DFT results

HSE gives a neutral N vacancy (3-fold site) in LiSr2Fe2N3 (space group C2/c) (32-atom cell) a density of states within about 0.4 eV of the Fermi level of 0.039 states/eV per atom, a spin polarisation near the Fermi level of 36.32 %, a net spin moment of the cell of 1 μB and a largest spin moment on one atom of 2.753 μB. vdW-DF2 predicts that ScNiZnAl intermetallic (space group Imm2) has a volume of 15.8 Å³/atom. GGA-PBEsol gives Mo(Cu) in wurtzite-stannite Cu₂HgSiSe₄ (1 in 8) a substitution energy of 3.14 eV. GGA-PBEsol gives a (110)-oriented surface of VCo₄Al₅ intermetallic (space group P4/mmm) (4.0 Å film) a surface energy of 2.37 J/m2. GGA-PBEsol predicts that C substituting for N in Hf2ZrN (space group Cmmm) (1 in 9) has a density of states within about 0.4 eV of the Fermi level of 0.558 states/eV per atom. HSE gives a (11-20)-oriented surface of ordered Mg₀.₂₅Cd₀.₅Zn₀.₂₅S (space group R3m) (10.0 Å film) an ionization potential of 6.68 eV. r²SCAN gives neutral As(In) (next to 2 As and 2 Sb) in In₂Al₅AsSb₆ (space group Imm2) (28-atom cell, from the pure elements) a formation energy of 1.78 eV. DFT-LDA predicts that a 2D form of scandium sulfide (Sc₂S₃) (space group P-3m1) (2 layers) has a theoretical smallest direct gap of 2.175 eV. In experiments on bulk Sc2S3 (Fddd), the band gap is 2.8 eV. HSE predicts that Pd₃Au₃Ag intermetallic (space group P6₃/m) has a density of states within about 0.4 eV of the Fermi level of 0.297 states/eV per atom. EAM (force field) predicts that CuAg₅Al₉ intermetallic (space group C2) (remark: doubtful: it relaxed to a cell whose proportions differ from the given one's by over 8%) has a bulk modulus of 107 GPa. HISS predicts that a 2D form of SnTeS₄ (space group Pmn2₁) (4 layers) has an electron affinity of 4.99 eV. MS-B86bl predicts that a (010)-oriented surface of ordered Mg₀.₅Cd₀.₅Te (space group C2/m) (4.2 Å film) has an ionization potential of 4.91 eV.